We ran r2SCAN + SOC on conduction-band electrons in orthorhombic CaRh<sub>2</sub>B<sub>2</sub> in #70 (remark: The undoped crystal's own electrons and holes change the coefficient by 10 μV/K or more up to 10²¹ per cm³ at 300 K, up to 10²¹ at 600 K and up to 10²¹ at 900 K, and the second set's often at heavier doping and lower temperature too. Those values, of which some even have their sign reversed, hang on the overlap, and on giving electrons and holes the same relaxation time. r2SCAN can close a real gap. HSE06 gives these bands no gap) and found that its absolute Seebeck coefficient S(T = 300 K) at doping level N = 1e+18 cm⁻³ is 8 uV/K, its absolute Seebeck coefficient S(T = 300 K) at doping level N = 1e+19 cm⁻³ is 8 uV/K, its absolute Seebeck coefficient S(T = 300 K) at doping level N = 1e+20 cm⁻³ is 7 uV/K and its absolute Seebeck coefficient S(T = 300 K) at doping level N = 1e+21 cm⁻³ is 2 uV/K.
When holes in IrS2 in Pnma is calculated with r2SCAN + SOC (remark: The undoped crystal's own electrons and holes change the coefficient by 10 μV/K or more up to 10¹⁸ per cm³ at 600 K and up to 10²⁰ at 900 K, and the second set's often at heavier doping and lower temperature too. Those values hang on the gap, and on giving electrons and holes the same relaxation time. r2SCAN usually makes a gap too narrow. HSE06 gives these bands a gap of 1.11 eV), the absolute Seebeck coefficient S(T = 300 K) at doping level N = 1e+18 cm⁻³ is 637 uV/K, the absolute Seebeck coefficient S(T = 300 K) at doping level N = 1e+19 cm⁻³ is 439 uV/K, the absolute Seebeck coefficient S(T = 300 K) at doping level N = 1e+20 cm⁻³ is 243 uV/K and the absolute Seebeck coefficient S(T = 300 K) at doping level N = 1e+21 cm⁻³ is 77 uV/K.
When conduction-band electrons in xenotime-type HoAsO<sub>4</sub> is calculated with r2SCAN + SOC, the absolute Seebeck coefficient S(T = 300 K) at doping level N = 1e+18 cm⁻³ is -392 uV/K, the absolute Seebeck coefficient S(T = 300 K) at doping level N = 1e+19 cm⁻³ is -202 uV/K and the absolute Seebeck coefficient S(T = 300 K) at doping level N = 1e+20 cm⁻³ is -64 uV/K.
We ran r2SCAN + SOC on positive charge carriers (holes) in hexagonal Ga(IO<sub>3</sub>)<sub>3</sub> in #173 (remark: The holes are so heavy that they may hop rather than move in bands, which the calculation assumes) and found that its absolute Seebeck coefficient S(T = 300 K) at doping level N = 1e+18 cm⁻³ is 786 uV/K, its absolute Seebeck coefficient S(T = 300 K) at doping level N = 1e+19 cm⁻³ is 588 uV/K, its absolute Seebeck coefficient S(T = 300 K) at doping level N = 1e+20 cm⁻³ is 389 uV/K and its absolute Seebeck coefficient S(T = 300 K) at doping level N = 1e+21 cm⁻³ is 192 uV/K.